Simulation summary

crystal, space group, case, method, remark, result
monoclinic ordered Ge0.5Si4.5C, "Pm, No. 6", -, PET-OMAD-S (machine-learned potential), -, lowest zone-center optical phonon frequency (negative if imaginary) 90.68 cm-1
NiAs-type SnCu, P63/mmc, -, DFT (LDA), -, lowest zone-center optical phonon frequency (negative if imaginary) 125.2 cm-1
2H-Si0.5Ge0.5, -, -, DFT (LDA), -, lowest zone-center optical phonon frequency (negative if imaginary) 69.08 cm-1
tetragonal YScN2, "P4/mmm, No. 123", -, optB86b-vdW, -, lowest zone-center optical phonon frequency (negative if imaginary) -143.5 cm-1
monoclinic KNaH2S2, "Pm, No. 6", "(001) biaxial strain, ε = -1.5%", DFT-PBE, -, "lowest zone-center optical phonon frequency (negative if imaginary) 41.83 cm-1; orientationally averaged electronic relative permittivity εr,∞ 3.003; direction-averaged n(0) 1.733"
tetragonal ordered Mg0.5Zn0.5O, "P4/mmm, No. 123", -1% [100] uniaxial strain, rigid-ion Morse (force field), -, lowest zone-center optical phonon frequency (negative if imaginary) 203.5 cm-1
PbSrHf2O6, P4mm, -, DFT-r2SCAN, -, lowest zone-center optical phonon frequency (negative if imaginary) -78.08 cm-1
trigonal Al3PAs2, "P3m1, No. 156", -, GFN1-xTB (tight binding), -, lowest zone-center optical phonon frequency (negative if imaginary) 45.48 cm-1
trigonal ordered InSe0.75S0.25, "P3m1, No. 156", -, PBE+D3(BJ), -, lowest zone-center optical phonon frequency (negative if imaginary) 20.62 cm-1
trigonal MoSiC2, "P3m1, No. 156", -, PET-MAD-S 1.6 (machine-learned potential), -, lowest zone-center optical phonon frequency (negative if imaginary) 55.60 cm-1
GaAlPSb, R3m, -1.5% biaxial strain in the (10-10) plane, PET-OMat-S (machine-learned potential), -, lowest zone-center optical phonon frequency (negative if imaginary) 62.50 cm-1
cubic YAlSe3, "Pm-3m, No. 221", under 2.5 GPa pressure, SevenNet-l3i5 (machine-learned potential), -, lowest zone-center optical phonon frequency (negative if imaginary) -126.7 cm-1
trigonal Co2PCl, "P3m1, No. 156", -, PET-OMat-S (machine-learned potential), -, lowest zone-center optical phonon frequency (negative if imaginary) 48.11 cm-1
AlBO3, R-3c, on the lattice of ScBO3, DFT-PBEsol, -, "lowest zone-center optical phonon frequency (negative if imaginary) -81.94 cm-1; orientationally averaged electronic relative permittivity εr,∞ 3.387; direction-averaged n(0) 1.840; birefringence n∥ − n⊥ relative to the optic axis -0.103"
C15 YCo2, -, -, CHGNet 0.3.0 (machine-learned potential), -, lowest zone-center optical phonon frequency (negative if imaginary) 62.64 cm-1
orthorhombic In2AlAsSb2, "Imm2, No. 44", "(001)-plane biaxial strain: -4.5%, cell clamped out of plane", SevenNet-0 (machine-learned potential), -, lowest zone-center optical phonon frequency (negative if imaginary) 33.06 cm-1
orthorhombic stannous oxide, "Pmn21, No. 31", -, DFT (LDA), -, lowest zone-center optical phonon frequency (negative if imaginary) 99.58 cm-1
hexagonal Hf3Si3N8, "P-6, No. 174", -, MACE-MPA-0 (machine-learned potential), -, lowest zone-center optical phonon frequency (negative if imaginary) -151.3 cm-1
tetragonal ordered Sn0.5Ge0.25Si0.25, "P-4m2, No. 115", "(001) biaxial strain, ε = -0.5%", MACE-MPA-0 (machine-learned potential), -, lowest zone-center optical phonon frequency (negative if imaginary) 66.77 cm-1
CoCl2, -, "sheet, -0.75% uniaxial strain along a shortest lattice vector", DFT-PBEsol, -, lowest zone-center optical phonon frequency (negative if imaginary) 156.6 cm-1
cubic Li6CaCl8, "Fm-3m, No. 225", -, SevenNet-0 (machine-learned potential), -, lowest zone-center optical phonon frequency (negative if imaginary) 82.39 cm-1
orthorhombic HfSi3O8, "C222, No. 21", -, DFT-PBEsol, -, "lowest zone-center optical phonon frequency (negative if imaginary) 134.3 cm-1; orientationally averaged electronic relative permittivity εr,∞ 3.654; direction-averaged n(0) 1.912"
tetragonal Ti2TaMoAl12, "P4/mmm, No. 123", -, EAM (force field), doubtful: it relaxed to a cell whose proportions differ from the given one's by over 8%, lowest zone-center optical phonon frequency (negative if imaginary) 44.59 cm-1
monoclinic In3Sn, "Cm, No. 8", -, MACE-MPA-0 (machine-learned potential), doubtful: it relaxed to a cell whose proportions differ from the given one's by over 8%, lowest zone-center optical phonon frequency (negative if imaginary) 45.02 cm-1